Computed values

Task: estimate the harmonic transition-state theory on optB88-vdW//rev-vdW-DF2 result for the Langmuir–Hinshelwood step Ta(CH₃)₃Cl₂* + Si* → Ta(CH₃)₃Cl* + SiCl* on Si-precovered (11.8 Si per nm²), Si-terminated TaSi₂(10-12) (1.53 nm² surface supercell) (remark: the same calculation in rev-vdW-DF2 missed its lab check on clean surfaces' barriers; the surface itself rearranges; the saddle has no imaginary mode on a rigid slab; the barrier may be too low, as DFT didn't follow the whole path; DFT didn't follow the whole path; may be too fast, as any rise to the separated fragments isn't counted).
Answer: 200 °C forward rate constant per site at unit coverages, log10(k/s⁻¹) -2.1, 300 °C forward rate constant per site at unit coverages, log10(k/s⁻¹) 0.4 and 400 °C forward rate constant per site at unit coverages, log10(k/s⁻¹) 2.1

Q: What does LAK on r²SCAN geometries give for an O atom (bonded to 2 Ga and 1 Zn; 1.70 Å from the defect) at interstitial H (charge +1; as a hydroxyl; nearest metals Ga at 2.6 Å, Ga at 2.6 Å, In at 2.7 Å, Zn at 2.8 Å and Ga at 2.8 Å) in amorphous In-Ga-Zn-O (In:Ga:Zn = 2:3:1) (remark: such values missed their lab check; a learned potential made the glass; includes a lasting rearrangement of the glass)?
A: The ¹⁷O C_Q is 3.48 MHz.

Q: What does LAK on r²SCAN geometries give for a Zn atom (neighbours O at 1.89, 1.90, 2.03 and 2.04 Å; nearest metal In at 2.87 Å; 7.02 Å from the defect) at an O vacancy holding one H (charge 0; as H on metal; the missing O was bonded to 1 In, 1 Ga and 1 Zn; nearest metals In at 2.1 Å, Zn at 2.1 Å, Ga at 3.0 Å, Ga at 3.5 Å and Zn at 3.7 Å) in low-density a-InGaZnO₄ (ρ = 4.75 g/cm³) (remark: a learned potential made the glass; this form is never the stable one in HSE06)?
A: The atomic s spin population ρs in the PAW sphere is 0.001 electrons, the p spin population ρp inside the atom's PAW sphere is 0.002 electrons and the spin-up minus spin-down d occupation in the atom's PAW sphere is 0.004 electrons.

Q: What does DFT (r2SCAN) give for a P_{In}-Se_{P} pair in ZB InP (charge +1, C3v symmetry, atom: the defect's P, with 3 P as neighbours)?
A: The largest wavenumber from the one-atom partial Hessian (rest of the lattice frozen) is 296 1/cm, the Einstein-oscillator wavenumber ν̃_E for one atom vibrating along its second-stiffest axis in an otherwise rigid lattice is 296 1/cm and the lowest principal Einstein frequency of the atom with the rest of the lattice held fixed is 258 1/cm.